DFT results

| formula | system | functional | remark | result |
|---|---|---|---|---|
| Hf₀.₅Zr₀.₅O₂ (orthorhombic, Pca21, polar) with 6.25% of the anions replaced by Se | no applied stress, random alloy modelled by one Hf₁₆Zr₁₆O₆₀Se₄ SQS, single-domain, axis convention: 1 the longest axis, 3 parallel to P on the fluorite-referenced branch | GGA-PBEsol | not checked against measurements | piezoelectric constant e33 -0.90 C/m²; piezoelectric constant e31 -1.17 C/m²; piezoelectric constant e32 -2.54 C/m²; piezoelectric constant e15 -0.27 C/m²; piezoelectric constant e24 0.60 C/m² |
| GaN (wurtzite), Be content 8.33% and Hf content 8.33% of cation sites | stress-free, Ga₄₀Be₄Hf₄N₄₈ SQS supercell, one configuration, monodomain | GGA-PBEsol | not checked against measurements | piezoelectric constant e33 0.94 C/m²; piezoelectric constant e31 -0.43 C/m²; piezoelectric constant e15 -0.26 C/m²; piezoelectric constant e31,f of a clamped film -0.72 C/m² |
| polar orthorhombic (Pca21) ZrO₂ with La on 3.12% of the cation sites and H on 1.56% of the anion sites | no applied stress, random alloy modelled by one Zr₃₁LaO₆₃H SQS, single-domain, axis convention: 1 the longest axis, 3 parallel to P on the fluorite-referenced branch | LDA | not checked against measurements | piezoelectric constant e33 -1.78 C/m²; piezoelectric constant e31 -1.21 C/m²; piezoelectric constant e32 -1.67 C/m²; piezoelectric constant e15 -0.18 C/m²; piezoelectric constant e24 0.73 C/m² |
| polar orthorhombic (Pca21) ZrO₂ with 12.5% Ce on the cation sites, the dopants filling adjacent cation planes in turn, normal to the a axis | zero external stress, Zr₂₈Ce₄O₆₄ periodic cell, one domain, index 1 for the long axis and 3 for the polar axis, pointing along P relative to fluorite | r²SCAN | not checked against measurements | piezoelectric constant e33 -1.85 C/m²; piezoelectric constant e31 -1.88 C/m²; piezoelectric constant e32 -2.06 C/m²; piezoelectric constant e15 -0.25 C/m²; piezoelectric constant e24 0.72 C/m² |
| La- and Mo-codoped o-Hf₀.₅Zr₀.₅O₂ (Pca2₁), La at 12.5% and Mo at 6.25% of the cation sublattice | no applied stress, random alloy modelled by one Hf₁₃Zr₁₃La₄Mo₂O₆₄ SQS, single-domain, axis convention: 1 the longest axis, 3 parallel to P on the fluorite-referenced branch | r²SCAN | not checked against measurements | piezoelectric constant e33 -1.82 C/m²; piezoelectric constant e31 -2.80 C/m²; piezoelectric constant e32 -1.44 C/m²; piezoelectric constant e15 -0.30 C/m²; piezoelectric constant e24 0.54 C/m² |
| Fe-doped wurtzite GaN with Fe on 4.17% of cation sites | stress-free, Ga₄₆Fe₂N₄₈ SQS supercell, one configuration, monodomain | LDA | not checked against measurements | piezoelectric constant e33 0.80 C/m²; piezoelectric constant e31 -0.46 C/m²; piezoelectric constant e15 -0.30 C/m²; piezoelectric constant e31,f of a clamped film -0.67 C/m² |
| wurtzite Zn0.67Mg0.33O with Ge on 4.17% of the cation sites and compensating vacancies on 4.17% of the cation sites | stress-free, one quasi-random Zn28Mg16Ge2O48 cell, single domain | r²SCAN | not checked against measurements | piezoelectric constant e33 1.48 C/m²; piezoelectric constant e31 -0.54 C/m²; piezoelectric constant e15 -0.41 C/m²; piezoelectric constant e31,f of a clamped film -1.37 C/m² |
| Ba- and Ta-codoped o-HfO₂ (Pca2₁), Ba at 3.12% and Ta at 6.25% of the cation sublattice | no applied stress, random alloy modelled by one Hf₂₉Ta₂BaO₆₄ SQS, single-domain, axis convention: 1 the longest axis, 3 parallel to P on the fluorite-referenced branch | LDA | not checked against measurements | piezoelectric constant e33 -1.57 C/m²; piezoelectric constant e31 -1.48 C/m²; piezoelectric constant e32 -1.43 C/m²; piezoelectric constant e15 -0.14 C/m²; piezoelectric constant e24 0.78 C/m² |